Calculated properties

## tungsten platinum telluride (WPtTe4) (P2_1/m)
PBE results
density of states within about 0.4 eV of the Fermi level: 0.422 states/eV per atom

## NbMoS2Se2 (P-6m2)
rev-vdW-DF2 results
remark: doubtful
density of states within about 0.4 eV of the Fermi level: 0.420 states/eV per atom

## In2Bi intermetallic (P6_3/mmc), neutral V(In) (11-fold site), 36 atoms/cell
PBE results
density of states within about 0.4 eV of the Fermi level: 0.438 states/eV per atom

## NiCuO4 (Imma)
PBEsol results
remark: doubtful
density of states within about 0.4 eV of the Fermi level: 0.499 states/eV per atom
spin polarisation near the Fermi level: 26.86 %

## TaNb2C3 (I4/mmm)
PBE results
density of states within about 0.4 eV of the Fermi level: 0.332 states/eV per atom

## LaCe2Ir9 intermetallic (R3m)
r²SCAN results
remark: doubtful: the average over energy may be far from the value at the Fermi level itself, and can even change the other way
density of states within about 0.4 eV of the Fermi level: 1.177 states/eV per atom

## Cu2Al5 (P-1), Ga substituting for Al (next to 8 Al and 4 Cu), 1 in 25
LDA results
density of states within about 0.4 eV of the Fermi level: 0.321 states/eV per atom

## gold lead phosphide (Au2PbP2) (Cmcm), neutral Au(Pb), 30 atoms/cell
PBE+D3(BJ) results
density of states within about 0.4 eV of the Fermi level: 0.301 states/eV per atom

## platinum nickel silicide (PtNi3Si4) (Pmc2_1), neutral V(Ni) (site 1 of 3), 32 atoms/cell
r²SCAN results
density of states within about 0.4 eV of the Fermi level: 0.278 states/eV per atom

## NiAl4 (R-3m), neutral Al vacancy (3-fold site), 35-atom cell
PBE results
density of states within about 0.4 eV of the Fermi level: 0.433 states/eV per atom

## CaCu5-type SrCu5 (P6/mmm), Zr(Sr), Zr doping level: 25%
PBEsol results
density of states within about 0.4 eV of the Fermi level: 0.492 states/eV per atom

## Fe (I4/mmm), neutral C(i), 32 atoms/cell
PBE results
density of states within about 0.4 eV of the Fermi level: 1.242 states/eV per atom
spin polarisation near the Fermi level: 3.76 %
net spin moment of the cell: 3.205 μB
largest spin moment on one atom: 1.819 μB